DFT results

| Compound | Symmetry | Case | expt. | Method | Remark | Result |
|---|---|---|---|---|---|---|
| Ni$_{3}$In$_{2}$Sb$_{2}$ (nickel indium antimonide) | C2/m | (001)-oriented surface, film 15.4 angstroms in thickness | - | DFT (PBE) | - | work function 4.39 eV |
| InScAl$_{2}$O$_{6}$ (indium scandium aluminum oxide) | P2$_{1}$/c | - | - | DFT (PBEsol) | - | lattice constant a 5.128 Å; lattice constant b 5.119 Å; lattice constant c 9.659 Å; density 4.763 g/cm³; mean distance to the nearest neighbour 1.845 Å; β of the conventional cell 121.6 ° |
| ScInN2 | P3m1 | (11-20) surface, 7.1 Å film | - | r2SCAN+D3(BJ)-ATM | - | surface energy 1.76 J/m² |
| Mg5Zn3Se6Te2 | P1 | - | - | DFT (LDA) | - | mean distance from Mg to its 4 nearest neighbours 2.589 Å |
| Nb$_{2}$AsP(010) slab | Imm2 | film 3.4 angstroms in thickness | - | SevenNet-l3i5 (machine-learned potential) | - | surface energy 1.66 J/m² |
| CdZnS$_{2}$ (cadmium zinc sulfide) | R3m | (11$\bar{2}$0)-oriented surface, film 7.9 angstroms in thickness | - | DFT (LDA) | - | electron affinity 4.18 eV |
| CoP$_{2}$ (cobalt diphosphide) | P2$_{1}$/c | (100)-oriented surface, film 10.1 angstroms in thickness | - | PET-OMat-S (machine-learned potential) | - | surface energy 1.00 J/m² |
| Ta$_{3}$B$_{4}$ (tantalum boride) | Immm | $\mathrm{Ti_{Ta}}$ defect (12-fold site), substituted fraction x = 1/15 | - | SCAN | - | density of states within about 0.4 eV of the Fermi level 0.249 states/eV per atom |
| HfSiO$_{4}$ (hafnium silicate) | I$\bar{4}$m2 | - | - | DFT (PBE) | doubtful | hole mass (harmonic mean over directions) 4.975 m_e |
| corundum-type titanium(III) oxide(10$\bar{1}$1) slab | R$\bar{3}$c | film 8.3 angstroms in thickness | - | DFT (PBEsol) | - | mean distance to the nearest neighbour 1.904 Å; distance between the film's outermost nuclei 7.730 Å; shortest distance between two atoms 1.824 Å |
| In$_{2}$GaAsP$_{2}$ | Cc | - | - | DFT (r2SCAN) | - | electron effective mass 0.08 electron masses |
| Pd$_{2}$GaSb (palladium gallium antimonide) | - | film, in (100) orientation,, about 7 Å thick, orientation given in the ordered crystal's axes, with bismuth in place of the outermost antimony | - | DFT (PBE) | - | density of states within about 0.2 eV of the Fermi level 0.415 states/eV per atom |
| cubic lead fluoride | - | $\mathrm{Si_{Pb}}$ defect, substituted fraction x = 1/8 | undoped PbF2 (CaF2 type, Fm-3m): band gap 5.0 eV (approximate) | hybrid DFT (HSE06) | - | calculated widest gap near the Fermi level 3.890 eV; calculated gap between filled and empty levels 3.890 eV |
| wolframite-type ScTaO4 | P2/c | (010) surface, 5.7 Å film | - | DFT (r2SCAN) | - | surface energy 1.01 J/m² |
| InGa$_{3}$Se$_{3}$S | P3m1 | - | - | PBE+D3(BJ) | - | shear modulus (Hill average) 18.16 GPa; Young's modulus (Hill average) 45.33 GPa; elastic constant C11 84.91 GPa; elastic constant C12 22.83 GPa |
| GeSc4Te7 | P-3m1 | neutral Te vacancy (site 3 of 4), 36-atom cell | - | DFT (PBE) | doubtful: the moment doesn't fit the electron count, so bands are partly filled on this k-mesh | net spin moment of the cell 0.674 μB; largest spin moment on one atom 0.082 μB |